Simulation summary

## α-aluminum(III) oxide (R3̄c), Zr–Ga defect pair (Zr_Al–Ga_Al), charge 0, spin 1/2, about C1 symmetry
HSE06 results
remark: this charge is never the stable one
total spin population on the Al atoms: 0.03 electrons
total spin population on the Ga atoms: 0.00 electrons
total spin population on the O atoms: 0.26 electrons
total spin population on the Zr atoms: 0.70 electrons

## wurtzite aluminium nitride (P6₃mc), Pt replacing Al (Pt_Al), charge +1, spin 1, about C3v symmetry
r²SCAN on HSE06 geometries results
total spin population on the Al atoms: 0.10 electrons
total spin population on the N atoms: 1.02 electrons
total spin population on the Pt atoms: 0.88 electrons

## bixbyite diindium trioxide (Ia3̄), Al–Al defect pair (Al_In–Al_In), charge +1, spin 1/2, on the In site with 6 O at a mean 2.18 Å and the In site with 6 O at a mean 2.19 Å, about C1 symmetry
r²SCAN on HSE06 geometries results
total spin population on the Al atoms: -0.01 electrons
total spin population on the In atoms: -0.01 electrons
total spin population on the O atoms: 1.02 electrons

## diamond (carbon), Be–Al defect pair (Be_C–Al_C), charge +1, spin 1, about C3v symmetry
PBEsol on HSE06 geometries results
total spin population on the Al atoms: 0.09 electrons
total spin population on the Be atoms: 0.02 electrons
total spin population on the C atoms: 1.89 electrons